Compound  Symmetry  System  Functional  Remark  ²⁷Al isotropic hyperfine coupling constant [MHz]  ²⁷Al anisotropic hyperfine constant b (A∥ = a + 2b) [MHz]
wurtzite aluminum nitride  P63mc  aluminum-site magnesium neighboring hydrogen at an interstitial site, charge -1, spin 1/2, about Cs symmetry, nucleus: Al with 4 N at 1.84 to 1.91 Å, 3.9 Å from the atom with the most spin, mean of 2 alike  DD-PBE0 on HSE06 geometries  this charge is never the stable one; the isotropic part lacks core polarization  42.3  3.86
α-alumina  -  oxygen-site carbon neighboring aluminum-site germanium, charge 0, spin 1/2, about C1 symmetry, nucleus: Al with 5 O at 1.86 to 2.05 Å and 1 C at 2.03 Å, 2.03 Å from the atom with the most spin  DD-PBE0 on HSE06 geometries  the isotropic part lacks core polarization  70.5  8.11